{"formula": "ordered Sb2S0.5Te2.5", "sg": "Cm", "case": "two-dimensional (2D) nanosheet, 2 layers thick", "xc": "HSE06+D3", "remark": "doubtful", "ionization potential [eV]": 4.71}
{"formula": "(11-20)-oriented Th2N2S surface", "sg": "P-3m1", "case": "15.9 Å thick", "xc": "GGA-PBEsol", "ionization potential [eV]": 3.60}
{"formula": "(010)-oriented NaAlSe2 surface", "sg": "C2/c", "case": "13.2 Å thick", "xc": "SCAN", "ionization potential [eV]": 6.21}
{"formula": "Sr2AlBiO6", "sg": "I4/m", "case": "(100) surface, 5.6 Å film", "xc": "DFT-LDA", "ionization potential [eV]": 5.06}
{"formula": "(110)-oriented SnPtO4 surface", "sg": "I41md", "case": "4.6 Å thick", "xc": "HISS+SOC", "ionization potential [eV]": 8.50}
{"formula": "Bi4Sb2Se4Te5", "sg": "Cm", "case": "two-dimensional (2D) nanosheet, layer count 1", "xc": "TASK", "remark": "doubtful", "ionization potential [eV]": 5.35}
{"formula": "PbCdSe2", "sg": "P63mc", "case": "(10-10) surface, 7.3 Å film", "xc": "rev-vdW-DF2", "ionization potential [eV]": 5.47}
{"formula": "Ba2ThAg2Se5", "sg": "C2/m", "case": "(100) surface, 12.7 Å film", "xc": "HSE03", "ionization potential [eV]": 4.84}
{"formula": "(001)-oriented Cu2HfSSe2 surface", "sg": "C2/m", "case": "13.3 Å thick", "xc": "GGA-PBEsol", "ionization potential [eV]": 4.43}
{"formula": "ordered Sb2Se1.5Te1.5", "case": "two-dimensional (2D) nanosheet", "xc": "DFT-LDA", "remark": "doubtful", "ionization potential [eV]": 5.44}
{"formula": "(100)-oriented ZrSnO4 surface", "sg": "I-4m2", "case": "5.9 Å thick", "xc": "GGA-PBEsol", "ionization potential [eV]": 6.39}
{"formula": "(11-20)-oriented MgPbSe2 surface", "sg": "R3m", "case": "8.0 Å thick", "xc": "r²SCAN+rVV10", "ionization potential [eV]": 5.03}
{"formula": "Hg2SnSiAs4", "sg": "I-4", "case": "(100) surface, 9.0 Å film", "xc": "HSE", "ionization potential [eV]": 5.22}
{"formula": "(100)-oriented ordered Cd0.2Zn0.8Te surface", "sg": "I-4", "case": "9.7 Å thick", "xc": "r²SCAN", "ionization potential [eV]": 5.48}
{"formula": "(11-20)-oriented ordered YAs0.5Sb0.5 surface", "sg": "P63/mmc", "case": "6.2 Å thick", "xc": "HSE", "ionization potential [eV]": 4.22}
{"formula": "BiSF", "sg": "P3m1", "case": "sheet, 3 layers", "xc": "HSE06+D3", "remark": "doubtful", "ionization potential [eV]": 7.59}